Calculated properties

At the GGA-PBEsol level, a 3-atom Bi cluster on the bare RuAl(110) surface (unreacted adsorbed state) (remark: the same calculation in r2SCAN+rVV10 missed its lab check; the heaped form may be barely stable, or a saddle) shows an E(heaped or upright) − E(flat-lying) of 2.81 eV.

According to RPBE//rev-vdW-DF2, the reaction Ru(Me-amd)2(CO)2* → Ru(Me-amd)(CO)2* + Me-amd* on Ru(0001) precovered with 3.8 NH per nm² (1.59 nm² cell, Me-amd: N,N'-dimethylacetamidinate) (remark: the barrier may be far too high, as the path may not begin at the reactant's lowest pose; DFT didn't follow the whole path) has an apparent activation energy relative to the gas-phase reactant of 0.64 eV.

According to r²SCAN ΔSCF, the (Ti_Zr–C_O) defect complex in monoclinic ZrO2 (charge +2, on the O site with 3 Zr at 2.05 to 2.16 Å, atom: C with 2 O at 1.47 to 1.49 Å, 1 Ti at 1.98 Å and 2 Zr at 2.43 to 2.79 Å, part of the defect) (remark: such values missed their lab check; less sure, as charge may have moved towards the hole) has a C 1s XPS chemical shift vs. interstitial C (q = +4) of -6.34 eV and a final-state screening term in ΔEB(C 1s) relative to C_i(q = +4) of -1.05 eV.

According to rev-vdW-DF2, the reaction Al(CH3CH(CH2)CH3)Cl* → AlCl* + CH3CH(CH2)CH3* on Al/Cu-terminated η2-CuAl(001) (axes b < c < a) (remark: this method missed its lab check; the saddle has no imaginary mode on a rigid slab) has an activation barrier relative to the adsorbed reactant of 0.61 eV.